DFT results

| formula | case | theory | remark | ⁷¹Ga quadrupole coupling constant (C_Q) [MHz] |
|---|---|---|---|---|
| amorphous InGaZnO4 | Ga atom (bonded to 4 O; 3.00 Å from the defect) at an O vacancy (charge 0; the missing O was bonded to 1 In and 2 Zn; nearest metals Zn at 1.9 Å, In at 1.9 Å, Zn at 2.3 Å, Ga at 2.8 Å and Ga at 3.0 Å) | HSE06 on r2SCAN geometries | such values missed their lab check; a learned potential made the glass | 12.6 |